compound; space group; case; functional; remark; result
elementary step H2O* + I* → HI* + OH* on Al/Co-terminated CoAl(110); -; -; harmonic transition-state theory on optB88-vdW//rev-vdW-DF2; the same calculation in rev-vdW-DF2 missed its lab check on barriers; "log10 of the forward rate constant in s⁻¹ (200 °C, per site at unit coverages) -0.9; log10 of the forward rate constant in s⁻¹ (300 °C, per site at unit coverages) 1.3; log10 of the forward rate constant in s⁻¹ (400 °C, per site at unit coverages) 2.9; log10 of the backward rate constant in s⁻¹ (300 °C, per site at unit coverages) 10.4"
cubic IrAl; Pm-3m, No. 221; isolated 0.64 nm thick (110) slab, 3 layers of atoms, upper face decorated with ordered fluorine adatoms at an areal density of 7.9 nm⁻²; r²SCAN; -; density of states at the Fermi level (per atom of the conductor) 0.446 states/(eV atom)
the aqueous cleavage of the Ge-Si bond of Ge(SiH3)(OH)2-SiH3 (a cluster model of SiGe) by HF2⁻; -; 1 further explicit water, etchant at 1 mol/L, associative path; B3LYP-D4/C-PCM; "this method missed its lab check; rough, as its top isn't a saddle; with so few waters the separated reactants lie too high, so the etchant seems too reactive; ωB97M-V's barriers for Ge and SiGe are far above those from measured etch rates"; Gibbs energy rise at 25 °C (between the two points that set ωB97M-V's barrier) 150.2 kJ/mol
hexagonal La2O3; -; selenium on the oxygen site, 1a site, nearest neighbours 6 La + 6 O, d_avg = 2.94 Å; r²SCAN; "this charge state isn't settled; may be far off, from a poor partition"; "Bader charge of the Se atom (defect charge +6) 1.88 e; Bader charge of the Se atom (defect charge +2) -0.23 e"